Calculated properties

r2SCAN predicts that La3Rh2Ga2 in Pbcm has a La 5d PDOS at E_F (states/eV/La atom) of 0.49, a La 4f PDOS at E_F (states/eV/La atom) of 0.074, a Rh 4d PDOS at E_F (states/eV/Rh atom) of 0.25, a Ga 4s PDOS at E_F (states/eV/Ga atom) of 0.024 and a Ga 4p PDOS at E_F (states/eV/Ga atom) of 0.48.